First-principles data

compound; space group; case; functional; remark; result; lab value
CuAu2SiTe4; I-4, No. 82; -; optB88-vdW; -; near-Fermi-level density of states (DOS, window half-width ≈ 0.2 eV) 0.581 states/eV per atom; -
PbSe; P63/mmc; -; r²SCAN; -; "C44 36.78 GPa; polycrystalline Poisson's ratio ν (Hill average) 0.287; aggregate compressional wave velocity V_P 3.240 km/s; transverse wave speed c_T in a polycrystalline solid 1.770 km/s; Θ_D (elastic) 189.4 K"; "PbSe (Fm-3m): Poisson's ratio = 0.27 (polycrystal), longitudinal speed of sound = 3.2 km/s (300 K, ultrasonic pulse-echo), Debye temperature = 156 K (0 K); PbSe (NaCl type, Fm-3m): transverse speed of sound = 1760 m/s"
ordered Ge0.5Si0.5C; R3m, No. 160; -1% uniaxial strain along [0001]; PBEsol; -; "strain energy E_s 1.709 meV/atom; uniaxial stress σ (positive in tension) -4.685 GPa"; -
Ga2AlN3; C2221; -; PET-OMat-S (machine-learned potential); -; average volume per atom 11.4 Å³/atom; -
Pb2HfGeO8; Cmm2, No. 35; on the lattice of HfSn2GeO8; PBEsol; doubtful; total (electronic + ionic) dielectric constant 24.4; -
Li2SiF6; P-31m, No. 162; -; vdW-DF2; -; bulk modulus 70 GPa; -
Ru; R-3m; -; PBEsol+DMFT; -; "largest local d moment surviving at long times in the paramagnet 0.109 μ_B; largest instantaneous d-shell moment m_inst 1.588 μ_B; mass enhancement m*/m 1.189"; -
ordered ZnSe0.5Te0.5; P3m1, No. 156; -; GAM; -; Θ_D (elastic) 230.2 K; -
AlSc2N3; P21/m, No. 11; -; HSE06; -; calculated bandgap 1.49 eV; -
Cs4Ag2TaNbSe8; F222; -; r²SCAN; -; bulk modulus 15 GPa; -
BSi2P; I-42d; at 8 GPa; PBEsol; without LO-TO splitting; maximum zone-center phonon frequency (no LO-TO splitting) 821 cm-1; -
In2ZnCu2Se4S; Cm, No. 8; -; r²SCAN; doubtful: the gap is so narrow that the bands may be inverted; electron effective mass m* 0.05 m_e; -